Relaxed structures from a DFT study of these cases:
- tris(tert-butoxy)(hydroxy)silane adsorbed on a full inhibitor layer of aniline (bound by aniline → C6H6N* + ½ H2; 1.9 per nm²) on bare Ru(0001)
- the reaction Si(OH)(OtBu)3 → C12H27O4Si* + H* (by O-H scission; Si(OH)(OtBu)3 = tris(tert-butoxy)(hydroxy)silane) at a full inhibitor layer of aniline (bound by aniline → C6H6N* + ½ H2; 1.9 per nm²) on bare Ru(0001)
- the reaction [C6H6N]* + Si(OH)(OtBu)3 → OH* + [C6H6N]Si(OtBu)3* (Si(OH)(OtBu)3 = tris(tert-butoxy)(hydroxy)silane) at a full inhibitor layer of aniline (bound by aniline → C6H6N* + ½ H2; 1.9 per nm²) on bare Ru(0001)
- the reaction Si(OH)(OtBu)3 → Si(OH)(OtBu)2* + OtBu* (Si(OH)(OtBu)3 = tris(tert-butoxy)(hydroxy)silane) at a full inhibitor layer of aniline (bound by aniline → C6H6N* + ½ H2; 1.9 per nm²) on bare Ru(0001)
- tris(tert-butoxy)(hydroxy)silane adsorbed on a full inhibitor layer of aniline (bound by aniline → C6H6N* + ½ H2; 1.9 per nm²), less one molecule per cell, on bare Ru(0001)
- the reaction Si(OH)(OtBu)3 → C12H27O4Si* + H* (by O-H scission; Si(OH)(OtBu)3 = tris(tert-butoxy)(hydroxy)silane) at a full inhibitor layer of aniline (bound by aniline → C6H6N* + ½ H2; 1.9 per nm²), less one molecule per cell, on bare Ru(0001)

They can include metastable forms and reference structures, such as a clean host or a free molecule. Learned potentials proposed many of the starting structures, and made any amorphous part.

A slab (C30H46N3O4Ru100Si), relaxed in r2SCAN+rVV10 with the first 50 atoms held:
184
Lattice="13.485 0 0 -6.7425 11.6784 0 0 0 27.5" pbc="T T F"
Ru 0 1.557 6
Ru 2.697 1.557 6
Ru 5.394 1.557 6
Ru 8.091 1.557 6
Ru 10.788 1.557 6
Ru -1.349 3.893 6
Ru 1.348 3.893 6
Ru 4.045 3.893 6
Ru 6.742 3.893 6
Ru 9.439 3.893 6
Ru -2.697 6.229 6
Ru 0 6.229 6
Ru 2.697 6.229 6
Ru 5.394 6.229 6
Ru 8.091 6.229 6
Ru -4.046 8.564 6
Ru -1.349 8.564 6
Ru 1.348 8.564 6
Ru 4.045 8.564 6
Ru 6.742 8.564 6
Ru -5.394 10.9 6
Ru -2.697 10.9 6
Ru 0 10.9 6
Ru 2.697 10.9 6
Ru 5.394 10.9 6
Ru 1.348 0.779 8.126
Ru 4.045 0.779 8.126
Ru 6.742 0.779 8.126
Ru 9.439 0.779 8.126
Ru 12.136 0.779 8.126
Ru 0 3.114 8.126
Ru 2.697 3.114 8.126
Ru 5.394 3.114 8.126
Ru 8.091 3.114 8.126
Ru 10.788 3.114 8.126
Ru -1.349 5.45 8.126
Ru 1.348 5.45 8.126
Ru 4.045 5.45 8.126
Ru 6.742 5.45 8.126
Ru 9.439 5.45 8.126
Ru -2.697 7.786 8.126
Ru 0 7.786 8.126
Ru 2.697 7.786 8.126
Ru 5.394 7.786 8.126
Ru 8.091 7.786 8.126
Ru -4.046 10.121 8.126
Ru -1.349 10.121 8.126
Ru 1.348 10.121 8.126
Ru 4.045 10.121 8.126
Ru 6.742 10.121 8.126
Ru 2.69 1.562 10.238
Ru -1.349 3.891 10.223
Ru 1.348 3.902 10.249
Ru 4.053 3.892 10.249
Ru 9.437 3.899 10.248
Ru 5.396 6.228 10.226
Ru -1.345 8.556 10.242
Ru 4.04 8.566 10.245
Ru 6.746 8.563 10.249
Ru -2.694 10.902 10.225
Ru 5.398 1.548 10.262
Ru -0.004 1.553 10.254
Ru 8.098 1.554 10.252
Ru 10.798 1.553 10.256
Ru 6.744 3.881 10.251
Ru -2.708 6.232 10.26
Ru 0.007 6.218 10.265
Ru 2.697 6.231 10.264
Ru 8.081 6.233 10.276
Ru -4.044 8.562 10.264
Ru 1.351 8.564 10.257
Ru -5.389 10.902 10.257
Ru -0.002 10.906 10.261
Ru 2.699 10.911 10.259
Ru 5.399 10.9 10.258
Ru 12.152 0.721 12.315
Ru 1.345 0.776 12.296
Ru 4.027 0.829 12.323
Ru 9.449 0.752 12.295
Ru 0.035 3.083 12.322
Ru 2.702 3.12 12.267
Ru 5.407 3.112 12.293
Ru 8.107 3.09 12.279
Ru 10.773 3.102 12.328
Ru 4.047 5.435 12.323
Ru 6.772 5.401 12.342
Ru -1.361 5.488 12.319
Ru 9.443 5.452 12.295
Ru -2.682 7.781 12.29
Ru 0.033 7.803 12.279
Ru 2.664 7.835 12.304
Ru 5.386 7.822 12.314
Ru -4.05 10.125 12.322
Ru -1.317 10.086 12.328
Ru 1.396 10.1 12.292
Ru 4.036 10.159 12.297
Ru 6.719 10.155 12.286
Ru 6.777 0.791 12.356
Ru 1.359 5.467 12.364
Ru 8.104 7.787 12.356
C 5.4 0.018 14.435
C 2.91 0.065 14.413
C -1.172 2.515 14.417
C -2.51 4.573 14.421
C -0.019 4.726 14.447
C 5.53 4.816 14.436
C 4.298 6.939 14.418
C 6.79 6.96 14.45
C 5.529 7.68 14.448
C -2.667 9.585 14.447
N 6.587 0.698 14.491
C 4.162 0.769 14.457
C 11.026 3.145 14.469
C 0.043 3.275 14.459
C -1.315 5.375 14.47
N 1.154 5.417 14.505
C 4.275 5.508 14.475
C 6.779 5.513 14.498
N 7.946 7.682 14.496
C -1.391 10.247 14.478
C -3.895 10.313 14.481
H 2.008 0.617 14.687
H 12.364 1.459 14.69
H 5.545 3.758 14.706
H 10.032 5.045 14.701
H 0.967 6.391 14.748
H 3.383 7.47 14.687
H -2.7 8.53 14.727
H 7.344 0.076 14.781
H 8.714 7.067 14.767
H -4.788 9.815 14.842
H 4.195 1.771 14.872
H 10.18 2.603 14.872
H 0.941 2.839 14.885
H 3.382 5.02 14.85
H 7.635 4.988 14.912
H -1.367 6.376 14.889
H 5.538 8.684 14.86
H -0.531 9.729 14.891
H 7.321 2.1 15.215
H 4.222 11.112 15.312
H 2.184 9.68 15.365
O 7.923 2.674 15.766
C 4.266 11.109 16.406
O 8.792 0.341 16.482
C 2.221 9.662 16.46
H 5.498 2.551 16.635
H 11.437 0.376 16.745
H 4.917 10.292 16.729
H 2.796 8.786 16.772
H 1.204 9.566 16.849
H 9.413 5.012 16.919
H 6.017 0.11 17.02
Si 8.525 1.851 17.039
H -1.672 4.241 16.961
C 2.865 10.94 16.981
O 9.947 2.471 17.514
C 5.344 2.705 17.702
H 4.276 2.618 17.916
H 5.669 3.717 17.951
C -1.775 3.963 18.011
C 9.338 4.777 17.983
C 5.768 0.262 18.071
H 4.697 0.087 18.198
H -1.134 3.1 18.202
H 8.299 4.528 18.21
O 7.542 1.894 18.338
C 10.263 3.616 18.332
C 6.13 1.677 18.509
C 2.897 10.945 18.505
H -1.433 4.795 18.629
H 9.612 5.667 18.554
H -0.431 11.205 18.666
H 10.092 0.187 18.878
H 3.484 10.1 18.868
H 1.888 10.867 18.912
C 10.118 3.225 19.797
C 5.873 1.861 19.998
H 10.785 2.393 20.029
H 9.093 2.921 20.01
H 4.821 1.694 20.233
H 6.142 2.874 20.304
H 10.381 4.065 20.443
H 6.477 1.156 20.572

A slab (C30H46N3O4Ru100Si), relaxed in r2SCAN+rVV10 with the first 50 atoms held:
184
Lattice="13.485 0 0 -6.7425 11.6784 0 0 0 27.5" pbc="T T F"
Ru 0 1.557 6
Ru 2.697 1.557 6
Ru 5.394 1.557 6
Ru 8.091 1.557 6
Ru 10.788 1.557 6
Ru -1.349 3.893 6
Ru 1.348 3.893 6
Ru 4.045 3.893 6
Ru 6.742 3.893 6
Ru 9.439 3.893 6
Ru -2.697 6.229 6
Ru 0 6.229 6
Ru 2.697 6.229 6
Ru 5.394 6.229 6
Ru 8.091 6.229 6
Ru -4.046 8.564 6
Ru -1.349 8.564 6
Ru 1.348 8.564 6
Ru 4.045 8.564 6
Ru 6.742 8.564 6
Ru -5.394 10.9 6
Ru -2.697 10.9 6
Ru 0 10.9 6
Ru 2.697 10.9 6
Ru 5.394 10.9 6
Ru 1.348 0.779 8.126
Ru 4.045 0.779 8.126
Ru 6.742 0.779 8.126
Ru 9.439 0.779 8.126
Ru 12.136 0.779 8.126
Ru 0 3.114 8.126
Ru 2.697 3.114 8.126
Ru 5.394 3.114 8.126
Ru 8.091 3.114 8.126
Ru 10.788 3.114 8.126
Ru -1.349 5.45 8.126
Ru 1.348 5.45 8.126
Ru 4.045 5.45 8.126
Ru 6.742 5.45 8.126
Ru 9.439 5.45 8.126
Ru -2.697 7.786 8.126
Ru 0 7.786 8.126
Ru 2.697 7.786 8.126
Ru 5.394 7.786 8.126
Ru 8.091 7.786 8.126
Ru -4.046 10.121 8.126
Ru -1.349 10.121 8.126
Ru 1.348 10.121 8.126
Ru 4.045 10.121 8.126
Ru 6.742 10.121 8.126
Ru 5.401 1.547 10.248
Ru 2.685 1.562 10.232
Ru 10.803 1.557 10.239
Ru -1.351 3.894 10.223
Ru 1.347 3.904 10.246
Ru 4.054 3.889 10.25
Ru 6.744 3.885 10.244
Ru 9.436 3.902 10.241
Ru 5.397 6.224 10.218
Ru -1.347 8.559 10.238
Ru 1.35 8.562 10.24
Ru 6.749 8.567 10.243
Ru -2.691 10.895 10.226
Ru -0.008 1.552 10.257
Ru 8.101 1.553 10.262
Ru -2.706 6.233 10.262
Ru 0.004 6.217 10.263
Ru 2.696 6.232 10.264
Ru 8.084 6.234 10.273
Ru -4.044 8.565 10.262
Ru 4.037 8.585 10.26
Ru -5.394 10.903 10.254
Ru 0.001 10.896 10.271
Ru 2.712 10.904 10.279
Ru 5.381 10.892 10.283
Ru 1.339 0.769 12.291
Ru 4.022 0.829 12.28
Ru 9.45 0.8 12.304
Ru 12.171 0.756 12.306
Ru 0.033 3.082 12.323
Ru 2.698 3.12 12.265
Ru 5.409 3.106 12.292
Ru 8.117 3.112 12.272
Ru 10.772 3.116 12.334
Ru 4.046 5.433 12.311
Ru 6.772 5.403 12.338
Ru -1.359 5.488 12.321
Ru 9.445 5.454 12.292
Ru -2.675 7.788 12.286
Ru 0.023 7.813 12.272
Ru 2.661 7.823 12.295
Ru 5.399 7.806 12.273
Ru -4.056 10.131 12.322
Ru 1.375 10.073 12.308
Ru 6.734 10.149 12.291
Ru 6.741 0.833 12.37
Ru 1.359 5.483 12.359
Ru 8.106 7.788 12.351
Ru -1.33 10.079 12.384
Ru 4.03 10.168 12.448
H 1.429 11.621 13.266
C 4.269 6.868 14.321
C 5.305 0.199 14.431
C 3.98 0.776 14.409
C -1.041 2.508 14.391
C 0.141 3.313 14.445
C 0.024 4.759 14.441
C 5.541 4.771 14.449
C 6.758 6.946 14.431
C 5.488 7.641 14.378
C -3.907 11.584 14.372
N 6.367 1.052 14.464
C 11.133 3.093 14.471
C -2.459 4.515 14.458
C -1.294 5.361 14.478
C 4.274 5.442 14.457
N 1.171 5.488 14.495
C 6.772 5.5 14.498
N 7.907 7.679 14.483
C -2.454 9.606 14.484
C -3.778 10.167 14.473
O 3.831 10.326 14.533
C -1.29 10.433 14.522
H 1.864 0.336 14.627
H 3.346 7.391 14.581
H 12.515 1.461 14.688
H 5.576 3.715 14.728
H 0.952 6.46 14.719
H 7.197 0.599 14.848
H 3.875 1.775 14.822
H 3.386 4.954 14.842
H 10.076 4.959 14.754
H 8.68 7.077 14.768
H -2.355 8.566 14.795
H 5.435 8.652 14.763
H -4.603 9.566 14.836
H 10.337 2.481 14.874
H 1.064 2.912 14.853
H 7.654 5.014 14.903
H -1.375 6.358 14.901
H -0.355 10.049 14.914
H 7.784 2.631 15.445
H 6.883 10.34 15.441
H 1.92 8.642 15.451
O 9.273 0.611 15.853
Si 3.665 11.075 15.936
H 0.721 1.093 16.051
H 9.157 3.41 16.277
O 11.769 0.176 16.432
C 8.297 2.75 16.401
C 1.539 8.588 16.475
C 6.769 10.184 16.519
H 1.095 7.603 16.646
H 4.266 7.774 16.555
H 0.754 9.34 16.581
H 6.108 9.329 16.671
H 6.705 0.59 16.824
H 7.745 9.937 16.94
C 8.729 1.393 16.962
C 0.433 0.909 17.085
H 7.607 3.233 17.097
O 3.274 10.111 17.207
C 6.187 11.431 17.165
C 7.525 0.654 17.539
H -0.02 1.822 17.476
C 3.712 7.771 17.489
C 2.645 8.861 17.489
H 3.265 6.784 17.623
H 1.335 0.687 17.658
H 10.66 2.076 17.668
H 1.083 11.33 17.834
C 9.753 1.622 18.067
H 4.418 7.946 18.304
H 7.157 1.178 18.424
H 10.017 0.685 18.556
C 5.85 11.169 18.632
H 5.077 10.409 18.719
H 9.32 2.293 18.813
C 2.052 8.957 18.894
H 1.239 9.681 18.941
H 12.244 0.405 19.114
H 1.662 7.986 19.202
H 6.746 10.828 19.156
H 2.826 9.259 19.602

A slab (C30H46N3O4Ru100Si), relaxed in r2SCAN+rVV10 with the first 50 atoms held:
184
Lattice="13.485 0 0 -6.7425 11.6784 0 0 0 27.5" pbc="T T F"
Ru 0 1.557 6
Ru 2.697 1.557 6
Ru 5.394 1.557 6
Ru 8.091 1.557 6
Ru 10.788 1.557 6
Ru -1.349 3.893 6
Ru 1.348 3.893 6
Ru 4.045 3.893 6
Ru 6.742 3.893 6
Ru 9.439 3.893 6
Ru -2.697 6.229 6
Ru 0 6.229 6
Ru 2.697 6.229 6
Ru 5.394 6.229 6
Ru 8.091 6.229 6
Ru -4.046 8.564 6
Ru -1.349 8.564 6
Ru 1.348 8.564 6
Ru 4.045 8.564 6
Ru 6.742 8.564 6
Ru -5.394 10.9 6
Ru -2.697 10.9 6
Ru 0 10.9 6
Ru 2.697 10.9 6
Ru 5.394 10.9 6
Ru 1.348 0.779 8.126
Ru 4.045 0.779 8.126
Ru 6.742 0.779 8.126
Ru 9.439 0.779 8.126
Ru 12.136 0.779 8.126
Ru 0 3.114 8.126
Ru 2.697 3.114 8.126
Ru 5.394 3.114 8.126
Ru 8.091 3.114 8.126
Ru 10.788 3.114 8.126
Ru -1.349 5.45 8.126
Ru 1.348 5.45 8.126
Ru 4.045 5.45 8.126
Ru 6.742 5.45 8.126
Ru 9.439 5.45 8.126
Ru -2.697 7.786 8.126
Ru 0 7.786 8.126
Ru 2.697 7.786 8.126
Ru 5.394 7.786 8.126
Ru 8.091 7.786 8.126
Ru -4.046 10.121 8.126
Ru -1.349 10.121 8.126
Ru 1.348 10.121 8.126
Ru 4.045 10.121 8.126
Ru 6.742 10.121 8.126
Ru 2.691 1.563 10.234
Ru -1.349 3.893 10.226
Ru 1.349 3.901 10.242
Ru 4.056 3.892 10.245
Ru 9.435 3.9 10.244
Ru 5.402 6.225 10.221
Ru -1.353 8.555 10.234
Ru 6.751 8.561 10.243
Ru -2.697 10.902 10.219
Ru -0.004 1.552 10.271
Ru 5.402 1.552 10.254
Ru 8.107 1.558 10.273
Ru 10.79 1.558 10.256
Ru 6.748 3.882 10.251
Ru -2.705 6.231 10.258
Ru 0.001 6.215 10.258
Ru 2.7 6.23 10.262
Ru 8.085 6.23 10.276
Ru -4.044 8.558 10.261
Ru 1.356 8.565 10.259
Ru 4.047 8.571 10.258
Ru -5.389 10.903 10.256
Ru 0 10.913 10.258
Ru 2.706 10.913 10.253
Ru 5.401 10.889 10.265
Ru 9.467 0.74 12.337
Ru 12.185 0.749 12.295
Ru 1.363 0.773 12.295
Ru 4.03 0.837 12.314
Ru 6.765 0.794 12.347
Ru 0.043 3.085 12.331
Ru 2.707 3.131 12.264
Ru 5.415 3.113 12.29
Ru 8.113 3.1 12.282
Ru 10.777 3.127 12.336
Ru 4.054 5.435 12.31
Ru 6.778 5.4 12.348
Ru -1.356 5.486 12.318
Ru 9.448 5.45 12.295
Ru -2.685 7.774 12.288
Ru 0.01 7.802 12.292
Ru 2.674 7.816 12.312
Ru 5.395 7.816 12.286
Ru -4.045 10.118 12.322
Ru -1.34 10.102 12.297
Ru 1.358 10.092 12.292
Ru 6.75 10.146 12.287
Ru 4.041 10.177 12.338
Ru 1.363 5.465 12.352
Ru 8.102 7.794 12.355
H 1.316 8.552 13.431
O 3.629 11.382 14.132
C 5.38 0.017 14.408
C 2.898 0.167 14.368
N 6.569 0.682 14.442
C 4.174 0.817 14.434
C -1.044 2.491 14.386
C 0.024 4.738 14.449
C 5.565 4.812 14.446
C 4.277 6.899 14.354
C 6.766 6.997 14.44
C 5.486 7.675 14.404
C -1.474 10.25 14.444
C 11.13 3.075 14.466
C 0.139 3.293 14.458
C -2.462 4.497 14.459
C -1.296 5.341 14.474
N 1.17 5.467 14.5
C 4.291 5.472 14.458
C 6.791 5.55 14.5
N 7.905 7.745 14.497
C -2.779 9.639 14.453
C -3.97 10.416 14.475
H 2.029 0.769 14.631
H 3.361 7.427 14.611
H 12.513 1.443 14.664
H 5.606 3.757 14.727
H 0.939 6.441 14.702
H -2.849 8.591 14.745
H 7.337 0.106 14.786
H 4.254 1.816 14.85
H 10.074 4.945 14.754
H 3.407 4.971 14.836
H 8.683 7.148 14.782
H 5.429 8.677 14.81
H -0.637 9.694 14.842
H -4.883 9.965 14.846
H 10.327 2.462 14.853
H 1.06 2.887 14.866
H 7.677 5.071 14.903
H -1.378 6.341 14.891
H 7.542 2.497 15.39
H 0.448 0.206 15.595
Si 3.466 11.253 15.746
H 0.799 8.63 15.842
H 9.008 3.352 15.953
H 6.511 9.631 16.118
O 3.17 9.675 16.097
O 8.958 0.528 16.181
C 8.122 2.799 16.264
H 2.506 7.003 16.416
O 11.536 0.112 16.522
C 0.389 0.459 16.655
H 0.609 10.149 16.738
H 0.254 1.537 16.759
C 0.947 9.116 16.81
H 7.515 3.469 16.878
H 1.328 0.168 17.132
H 6.487 0.804 17.057
C 8.506 1.565 17.083
C 6.225 9.89 17.139
C 2.425 9.05 17.166
H 3.951 7.516 17.3
C 2.863 7.592 17.26
C 5.959 11.382 17.259
H 5.354 9.299 17.415
H 10.489 2.269 17.566
H 0.34 8.598 17.558
C 7.26 1.041 17.791
H 7.058 9.613 17.788
C 9.586 1.946 18.084
H 2.452 7.148 18.169
H 7.479 0.148 18.377
H 2.572 10.806 18.434
H 6.87 1.804 18.467
C 2.704 9.729 18.503
C 12.524 0.117 18.716
H 9.846 1.116 18.741
H 9.222 2.769 18.703
H 12.341 1.19 18.785
H 3.723 9.523 18.833
H 4.948 11.27 19.18
H 2.021 9.348 19.265
H 6.688 11.564 19.278

A slab (C30H46N3O4Ru100Si), relaxed in r2SCAN+rVV10 with the first 50 atoms held:
184
Lattice="13.485 0 0 -6.7425 11.6784 0 0 0 27.5" pbc="T T F"
Ru 0 1.557 6
Ru 2.697 1.557 6
Ru 5.394 1.557 6
Ru 8.091 1.557 6
Ru 10.788 1.557 6
Ru -1.349 3.893 6
Ru 1.348 3.893 6
Ru 4.045 3.893 6
Ru 6.742 3.893 6
Ru 9.439 3.893 6
Ru -2.697 6.229 6
Ru 0 6.229 6
Ru 2.697 6.229 6
Ru 5.394 6.229 6
Ru 8.091 6.229 6
Ru -4.046 8.564 6
Ru -1.349 8.564 6
Ru 1.348 8.564 6
Ru 4.045 8.564 6
Ru 6.742 8.564 6
Ru -5.394 10.9 6
Ru -2.697 10.9 6
Ru 0 10.9 6
Ru 2.697 10.9 6
Ru 5.394 10.9 6
Ru 1.348 0.779 8.126
Ru 4.045 0.779 8.126
Ru 6.742 0.779 8.126
Ru 9.439 0.779 8.126
Ru 12.136 0.779 8.126
Ru 0 3.114 8.126
Ru 2.697 3.114 8.126
Ru 5.394 3.114 8.126
Ru 8.091 3.114 8.126
Ru 10.788 3.114 8.126
Ru -1.349 5.45 8.126
Ru 1.348 5.45 8.126
Ru 4.045 5.45 8.126
Ru 6.742 5.45 8.126
Ru 9.439 5.45 8.126
Ru -2.697 7.786 8.126
Ru 0 7.786 8.126
Ru 2.697 7.786 8.126
Ru 5.394 7.786 8.126
Ru 8.091 7.786 8.126
Ru -4.046 10.121 8.126
Ru -1.349 10.121 8.126
Ru 1.348 10.121 8.126
Ru 4.045 10.121 8.126
Ru 6.742 10.121 8.126
Ru 2.698 1.561 10.249
Ru -1.349 3.895 10.229
Ru 4.05 3.893 10.246
Ru 6.742 3.882 10.249
Ru 9.436 3.899 10.237
Ru 5.397 6.227 10.223
Ru -1.342 8.563 10.246
Ru 4.036 8.565 10.242
Ru 6.749 8.56 10.245
Ru -5.385 10.905 10.249
Ru -2.692 10.911 10.226
Ru 2.694 10.906 10.248
Ru 0 1.554 10.253
Ru 5.394 1.552 10.27
Ru 8.106 1.563 10.258
Ru 10.793 1.56 10.27
Ru 1.349 3.9 10.25
Ru -2.701 6.234 10.258
Ru 0.003 6.219 10.272
Ru 2.698 6.235 10.263
Ru 8.083 6.231 10.273
Ru -4.044 8.562 10.261
Ru 1.344 8.566 10.259
Ru 0.009 10.905 10.255
Ru 5.399 10.909 10.251
Ru 9.422 0.729 12.348
Ru 12.174 0.717 12.307
Ru 1.348 0.769 12.309
Ru 6.754 0.843 12.295
Ru 0.04 3.082 12.328
Ru 2.711 3.12 12.275
Ru 5.412 3.106 12.303
Ru 8.101 3.09 12.281
Ru 10.771 3.108 12.327
Ru 4.047 5.443 12.319
Ru 6.773 5.395 12.328
Ru -1.361 5.495 12.334
Ru 9.448 5.454 12.291
Ru -2.687 7.786 12.293
Ru 0.032 7.817 12.285
Ru 2.676 7.825 12.3
Ru 5.392 7.82 12.315
Ru -4.056 10.107 12.321
Ru -1.321 10.115 12.315
Ru 1.399 10.137 12.341
Ru 4.086 10.139 12.263
Ru 6.719 10.155 12.277
Ru 4.044 0.82 12.364
Ru 1.367 5.471 12.361
Ru 8.103 7.775 12.351
O 1.997 11.258 14.104
C -2.888 9.521 14.337
C 2.733 0.027 14.366
C -1.129 2.54 14.413
C -2.464 4.61 14.435
C 5.506 4.793 14.434
C 4.3 6.938 14.415
C 6.787 6.932 14.441
C 5.538 7.667 14.449
C 4 0.694 14.535
C 11.07 3.18 14.461
C 0.086 3.298 14.461
C 0.023 4.75 14.453
C -1.269 5.405 14.487
N 1.195 5.439 14.511
C 4.266 5.507 14.47
C 6.761 5.486 14.479
N 7.954 7.634 14.49
C -1.59 10.164 14.451
C -4.098 10.275 14.451
H 2.748 10.798 14.504
H 1.831 0.595 14.623
H -2.935 8.46 14.604
H 12.399 1.485 14.689
H 5.5 3.737 14.718
H 10.082 5.089 14.715
H 1.005 6.416 14.739
H 8.713 6.998 14.738
H 3.389 7.472 14.692
C -1.555 11.584 14.651
H 3.362 5.032 14.83
H -4.994 9.787 14.813
H 10.231 2.627 14.856
H 0.986 2.861 14.882
H 7.633 4.974 14.869
H -1.314 6.41 14.896
H 5.562 8.667 14.867
H -0.783 9.594 14.898
H 7.194 0.004 14.995
H 4.024 1.692 14.951
N 6.322 0.502 15.222
H 8.097 2.71 15.542
H 9.708 0.829 16.085
C 8.265 3.122 16.545
H 9.067 3.861 16.49
H 0.432 9.463 16.488
H 3.201 3.883 16.694
Si 6.133 0.834 16.927
H 7.35 3.626 16.866
H 2.488 1.549 16.988
O 5.102 2.082 17.015
H -1.974 8.799 16.994
C 9.868 1.247 17.081
H 10.747 1.893 17.055
C 8.637 2.024 17.529
O 7.568 1.069 17.633
H 4.576 4.541 17.592
C 0.581 9.616 17.559
C 3.71 3.88 17.659
H 1.353 10.373 17.696
O -1.277 11.233 17.678
H 10.059 0.429 17.778
C 2.951 1.52 17.977
C 4.142 2.469 18.027
H 0.936 8.676 17.985
C -1.782 8.954 18.057
H 3.261 0.497 18.184
C -0.719 10.028 18.246
H 3.021 4.276 18.407
H -1.457 8.01 18.499
H -2.717 9.261 18.53
H 2.202 1.822 18.713
C 8.85 2.599 18.923
H 9.703 3.28 18.929
H 7.967 3.146 19.252
C 4.807 2.447 19.397
H 5.657 3.132 19.415
H 5.16 1.444 19.642
H 9.041 1.792 19.633
C -0.469 10.296 19.726
H 0.254 11.105 19.842
H 4.099 2.76 20.166
H -0.078 9.403 20.218
H -1.4 10.582 20.218

A slab (C30H46N3O4Ru100Si), relaxed in r2SCAN+rVV10 with the first 50 atoms held:
184
Lattice="13.485 0 0 -6.7425 11.6784 0 0 0 27.5" pbc="T T F"
Ru 0 1.557 6
Ru 2.697 1.557 6
Ru 5.394 1.557 6
Ru 8.091 1.557 6
Ru 10.788 1.557 6
Ru -1.349 3.893 6
Ru 1.348 3.893 6
Ru 4.045 3.893 6
Ru 6.742 3.893 6
Ru 9.439 3.893 6
Ru -2.697 6.229 6
Ru 0 6.229 6
Ru 2.697 6.229 6
Ru 5.394 6.229 6
Ru 8.091 6.229 6
Ru -4.046 8.564 6
Ru -1.349 8.564 6
Ru 1.348 8.564 6
Ru 4.045 8.564 6
Ru 6.742 8.564 6
Ru -5.394 10.9 6
Ru -2.697 10.9 6
Ru 0 10.9 6
Ru 2.697 10.9 6
Ru 5.394 10.9 6
Ru 1.348 0.779 8.126
Ru 4.045 0.779 8.126
Ru 6.742 0.779 8.126
Ru 9.439 0.779 8.126
Ru 12.136 0.779 8.126
Ru 0 3.114 8.126
Ru 2.697 3.114 8.126
Ru 5.394 3.114 8.126
Ru 8.091 3.114 8.126
Ru 10.788 3.114 8.126
Ru -1.349 5.45 8.126
Ru 1.348 5.45 8.126
Ru 4.045 5.45 8.126
Ru 6.742 5.45 8.126
Ru 9.439 5.45 8.126
Ru -2.697 7.786 8.126
Ru 0 7.786 8.126
Ru 2.697 7.786 8.126
Ru 5.394 7.786 8.126
Ru 8.091 7.786 8.126
Ru -4.046 10.121 8.126
Ru -1.349 10.121 8.126
Ru 1.348 10.121 8.126
Ru 4.045 10.121 8.126
Ru 6.742 10.121 8.126
Ru 2.693 1.56 10.242
Ru -1.354 3.891 10.227
Ru 4.048 3.89 10.239
Ru 9.434 3.9 10.24
Ru 5.398 6.227 10.224
Ru -1.348 8.563 10.248
Ru 6.752 8.559 10.247
Ru -2.69 10.903 10.214
Ru 2.699 10.905 10.226
Ru 5.397 1.548 10.26
Ru -0.002 1.554 10.253
Ru 8.108 1.564 10.261
Ru 10.786 1.555 10.264
Ru 1.346 3.9 10.251
Ru 6.742 3.884 10.251
Ru -2.704 6.234 10.262
Ru 0.003 6.217 10.267
Ru 2.698 6.227 10.257
Ru 8.084 6.229 10.275
Ru -4.042 8.563 10.262
Ru 1.336 8.562 10.254
Ru 4.045 8.576 10.256
Ru -5.389 10.901 10.257
Ru -0.001 10.893 10.263
Ru 5.397 10.892 10.269
Ru 12.193 0.745 12.3
Ru 1.348 0.77 12.302
Ru 4.041 0.832 12.34
Ru 6.754 0.83 12.302
Ru 9.415 0.759 12.331
Ru 0.033 3.084 12.325
Ru 2.71 3.121 12.268
Ru 5.424 3.105 12.295
Ru 8.094 3.068 12.285
Ru 10.766 3.107 12.333
Ru 4.052 5.435 12.31
Ru 6.778 5.397 12.338
Ru -1.358 5.49 12.323
Ru 9.451 5.456 12.295
Ru -2.684 7.786 12.296
Ru 0.037 7.819 12.284
Ru 2.674 7.791 12.287
Ru 5.398 7.818 12.308
Ru -4.052 10.12 12.312
Ru 1.374 10.102 12.319
Ru 4.039 10.153 12.321
Ru 6.721 10.154 12.287
Ru 1.366 5.469 12.359
Ru 8.112 7.784 12.355
Ru -1.309 10.103 12.382
O 2.594 10.911 13.847
C 2.82 0.084 14.398
C -1.142 2.545 14.422
C -2.47 4.616 14.44
C 0.018 4.747 14.448
C 5.54 4.818 14.444
C 4.321 6.948 14.379
C 6.808 6.962 14.448
C 5.551 7.686 14.438
C -2.764 9.579 14.373
C -3.991 10.328 14.441
C -1.455 11.669 14.375
C 4.078 0.769 14.469
C 11.06 3.187 14.478
C 0.076 3.298 14.461
C -1.273 5.406 14.474
N 1.193 5.431 14.507
C 4.291 5.517 14.461
C 6.791 5.514 14.494
N 7.965 7.679 14.499
C -1.463 10.225 14.505
H 3.406 7.483 14.627
H 6.219 0.491 14.659
H 1.917 0.634 14.679
H 12.392 1.49 14.696
H 5.545 3.76 14.715
H 10.08 5.099 14.726
H 1.004 6.409 14.731
H -2.806 8.539 14.706
H 3.389 5.038 14.826
H 8.734 7.06 14.759
H 5.557 8.693 14.844
H 0.117 8.956 14.805
H -4.877 9.829 14.817
H 2.24 10.96 14.763
H 4.125 1.768 14.889
H 10.217 2.646 14.883
H 0.977 2.856 14.875
H 7.663 5.002 14.891
H -1.318 6.42 14.857
N -0.468 9.605 15.33
H 10.458 0.567 15.549
H 8.268 1.967 15.522
H 1.845 8.177 15.869
O 1.469 11.192 16.34
C 10.359 0.496 16.634
C 8.254 1.89 16.615
H -0.414 7.155 16.67
H 2.737 6.998 16.832
Si 0.127 10.333 16.767
H 7.214 1.923 16.946
C 2.248 7.973 16.867
H -3.153 9.892 16.929
H 8.786 2.747 17.037
H 4.046 11.221 16.951
C 8.899 0.582 17.057
H 3.358 0.691 17.082
H 10.934 1.306 17.088
H 2.997 8.737 17.086
O -0.955 11.374 17.38
H 0.549 5.929 17.513
C 0.093 6.917 17.606
C 1.143 7.978 17.912
O 0.489 9.26 17.935
C -2.793 9.872 17.958
C 3.76 0.684 18.096
H -2.137 9.01 18.087
H 4.31 1.613 18.26
C -2.063 11.166 18.292
H -0.656 6.888 18.4
C 8.785 0.391 18.563
H -3.655 9.75 18.617
H 2.927 0.642 18.801
H 7.747 0.441 18.888
H 2.455 11.104 18.861
H 9.344 1.179 19.071
C 1.727 7.774 19.302
H 2.203 6.795 19.376
H 2.473 8.541 19.519
C -1.523 11.134 19.717
H -0.799 10.327 19.83
H 5.703 0.403 19.963
H 0.937 7.837 20.053
H -2.341 10.976 20.423
